DFT results

Compound & Space group & Theory & Result \\
\hline
tetragonal Ra$_{2}$Cu$_{2}$CmNbO$_{8}$ & P4/mmm, tetragonal & r2SCAN+U & 3d orbital population per Cu atom (occupied states) 9.3; occupied Cu 3d band center relative to the valence band maximum -4.30 eV; Cm 6d orbital occupancy per atom 1.2; mean energy of filled Cm 6d states referenced to the top of the valence band -3.68 eV; Cm 5f orbital occupancy per atom 7.1; mean energy of filled Cm 5f states referenced to the top of the valence band -1.28 eV \\
tetragonal diiron arsenide & P4/nmm, tetragonal & r²SCAN & zz component of the As electric-field-gradient tensor in its principal axis system -7.52 ×10²¹ V/m²; EFG asymmetry parameter η at the As site 0.00; magnitude of C$_{Q}$(As) 56.5 MHz; highest nuclear quadrupole resonance frequency of arsenic 28.3 MHz \\
tetragonal dibismuth tetroxide & I4/m, tetragonal & r²SCAN & Bi 6s contribution to N(E$_{F}$) in states per eV per Bi atom 0.33; Bi 6p contribution to N(E$_{F}$) in states per eV per Bi atom 0.043; O 2p contribution to N(E$_{F}$) in states per eV per O atom 0.43 \\
cubic Cd$_{3}$CaRb$_{4}$F$_{12}$ & Im-3m, cubic & r²SCAN & Cd–F nearest-neighbor distance 2.21 Å; Ca–F nearest-neighbor distance 2.22 Å; Rb–F nearest-neighbor distance 3.13 Å \\
Pd8Ga2Sb & C2/m & r²SCAN & ρλ product along the least favorable axis 15.6 ×10⁻¹⁶ Ω m² \\
Ba3Au4P2 & C2/m & r2SCAN+rVV10 & volume 26 Å^3/atom \\
rhombohedral MnHgTe$_{2}$ & R3m, rhombohedral & r2SCAN+rVV10 & DOS at the Fermi level 0.40 per eV per atom \\
monoclinic IrCa$_{3}$C$_{4}$ & C2/m, monoclinic & r²SCAN & lightness (L*) 62; color coordinate a* 4; CIELAB yellow-blue coordinate b* -5; C* value in CIELAB color space 6 \\
orthorhombic WTa$_{3}$ & Cmcm, orthorhombic & r²SCAN & E$_{f}$ 0.0 eV/atom \\
hexagonal PdLaP & P6$_{3}$/mmc, hexagonal & r²SCAN & mean atoms-in-molecules (AIM) basin volume for La 20.8 Å3; mean atoms-in-molecules (AIM) basin volume for Pd 20.6 Å3; mean atoms-in-molecules (AIM) basin volume for P 22.1 Å3 \\
monoclinic Dy$_{3}$LaS$_{6}$ & P2$_{1}$/m, monoclinic & r2SCAN shifted to the HSE06 gap & long-wavelength limit of the optical refractive index n$_{∞}$ 2.49; electronic part of the relative permittivity (ε$_{el}$) 6.19; index of refraction at 589 nm 2.66; long-wavelength Δn 0.024; birefringence at 589 nm 0.030; direct-transition absorption onset at α = 1 × 10⁴ cm⁻¹ 2.57 eV \\
PdAu2Bi2 & C2/m & r²SCAN & DOS(E$_{F}$) (with SOC) 0.42 per eV per atom \\
triclinic ThPbLi$_{2}$Cl$_{8}$ & P-1, triclinic & r2SCAN+rVV10 & volume 28 Å^3/atom \\
rhombohedral La$_{3}$Ba$_{5}$Se$_{8}$ & R-3m, rhombohedral & r2SCAN+rVV10 & DOS at the Fermi level 0.39 per eV per atom \\
tetragonal AlV$_{3}$ & P4/mmm, tetragonal & r²SCAN & V 3d contribution to N(E$_{F}$) in states per eV per V atom 0.46; Al 3p contribution to N(E$_{F}$) in states per eV per Al atom 0.051 \\
CoNi2 & P21/m & r²SCAN & Co–Ni nearest-neighbor distance 2.44 Å; shortest Ni–Ni bond length 2.45 Å \\
tetragonal PdFe$_{2}$Nb$_{8}$Sb$_{4}$ & I-42m, tetragonal & r2SCAN+SOC & orbital contribution to the Fe magnetic moment with spins oriented along the c axis 0.066 μ_B; orbital contribution to the Fe magnetic moment with spins oriented along the a axis 0.048 μ_B \\
BaAuZn3 & I4mm & r²SCAN & DOS(E$_{F}$) (with SOC) 0.51 per eV per atom \\
monoclinic PaCoPbO$_{5}$ & C2/c, monoclinic & r2SCAN+U & electron effective mass m* 40.00 m_e \\
CeGa2Al2 & I4/mmm & r²SCAN & unscreened Drude plasma frequency ħω_p 4.58 eV; unscreened plasma energy (minimum over polarisation directions) 4.10 eV; lowest plasmon frequency 13.89 eV; solar-weighted absorptance of an optically thick sample 39 %; visible light transmission (VLT) through a 10 nm film 18 %; width of the hyperbolic region 0.00 eV \\
orthorhombic InRuY$_{3}$ & Fmmm, orthorhombic & r²SCAN & Y 4d contribution to N(E$_{F}$) in states per eV per Y atom 0.54; Ru 4d contribution to N(E$_{F}$) in states per eV per Ru atom 0.21; In 5s contribution to N(E$_{F}$) in states per eV per In atom 0.023; In 5p contribution to N(E$_{F}$) in states per eV per In atom 0.29 \\
YNbCo2Sb2 & Pmn21 & r²SCAN & r²SCAN bandgap excluding SOC 1.00 eV \\
Ag2MnSbSe4 & Pmn21 & r2SCAN+rVV10 & volume 27 Å^3/atom \\
hexagonal Sn$_{3}$Ir$_{9}$Y$_{3}$Si$_{2}$ & P-62m, hexagonal & r²SCAN & plasma frequency 3.14 eV; √⟨v_F²⟩ 4.81 ×10⁵ m/s; ρ$_{0λ}$ product 26.3 ×10⁻¹⁶ Ω m²; ω$_{p}$,min 1.95 eV; largest principal value of ω$_{p}$ 4.68 eV; ρ × λ (best axis) 13.4 ×10⁻¹⁶ Ω m² \\